Simulation summary

[LDA on rescaled PBEsol geometries] Rh (Fm-3m, No. 225), foreign Mn atom on the (111) crystal face, unreconstructed, with the B step (close-packed, with a triangular microfacet), on the vicinal (332) surface with terraces 12.3 Å wide, one Mn per 8.0 Å of step, with Mn in place of a top-layer Rh atom at the step's foot: Mn site moment, m(Mn) = 2.5 Bohr magnetons
[optB86b-vdW on r2SCAN geometries] NbSi2 (P6222, No. 180), Mn diffusing by the vacancy mechanism, on Nb's site, paired with a vacancy of Nb: magnetic moment of the manganese atom in the minimum-energy configuration = 0 Bohr magnetons
[PBEsol on r2SCAN geometries] Ti3SiC2 (P63/mmc), Mn on C's site: Mn site moment, m(Mn) = 0 Bohr magnetons
[r²SCAN] Ru (P63/mmc, No. 194), pair of substitutional manganese (replacing ruthenium) and interstitial oxygen atoms, 96-site supercell, 1.77 Å apart, sharing no host neighbours, O beside 3 Ru (remark: the functionals find different magnetic states): Mn site moment, m(Mn) = 2.64 Bohr magnetons, O site moment, m(O) = 0.02 Bohr magnetons
[r²SCAN] Ta2AlC (P63/mmc, No. 194), Mn diffusing by the vacancy mechanism, on Al's site, paired with a vacancy of Al: magnetic moment of Mn at the transition state = 3.86 Bohr magnetons, V_rel (saddle point) = 2.4 Å^3, d_min(Mn-Al) at the TS = 2.53 Å, d_min(Mn-Ta) at the TS = 2.64 Å